Crystal & System & Theory & Remark & Segregation energy from the film's middle (negative if favorable) [eV per Lu] \\
\hline
vacuum-separated HfO$_{2}$ ($\bar{1}$11) slab containing 6 cation layers and constructed from the monoclinic structure (space group P21/c) & bare, doped with 2 Lu for Hf and 1 O vacancy per 44 Å² cell, dopants in the second cation layer & one-shot HSE06 on r²SCAN+rVV10 orbitals and geometries & the same calculation in r2SCAN+rVV10 missed its lab check & -0.149 \\